Computed values

Crystal, System, Theory, Remark, Result
α-cristobalite SiO2(101) with 4.9 single silanols per nm², "reaction Mg-O-H* + AlMe3 → Mg-O-AlMe2* + CH4 (next cycle's ligand exchange; following O-H* + MgCp2 → O-Mg(C5H5)* + CpH and then O-Mg(C5H5)* + H2O → O-Mg(OH)* + CpH; the grafted Mg is bonded to two O and one OH of the surface), 1.63 nm² cell", transition-state theory on HSE06-D3(BJ)//r2SCAN+rVV10, r2SCAN+rVV10 missed its lab check on barriers; the reference surface relaxed to a lower form; the starting fragment isn't quite the equation's; the surface rearranged as it relaxed, log10 of the reaction rate per free site (s⁻¹) from the gas phase at 1 Torr and 400 °C 4.3
H/Si(110) at a coverage of one H on every top-layer Si atom, "etch step (*Si)(*SiH)2Si(OCH3) + HF(g) → (*Si)(*SiH)SiF(OCH3) + *SiH2 (HF breaking the Si-Si chain bond), 1.25 nm² slab model", transition-state theory on rev-vdW-DF2//r2SCAN+rVV10, r2SCAN+rVV10 missed its lab check on barriers, log10 of the reaction rate per free site in s⁻¹ from the gas phase at 1 Torr and 25 °C -19.1; log10 of the reaction rate per free site in s⁻¹ from the gas phase at 1 Torr and 250 °C -9.8; log10 of the reaction rate per free site in s⁻¹ from the gas phase at 1 Torr and 600 °C -4.6; base-10 logarithm of the first-order rate constant in s⁻¹ for reaction of the adsorbed reactant at 25 °C -14.0; base-10 logarithm of the first-order rate constant in s⁻¹ for reaction of the adsorbed reactant at 250 °C -2.6; base-10 logarithm of the first-order rate constant in s⁻¹ for reaction of the adsorbed reactant at 600 °C 3.5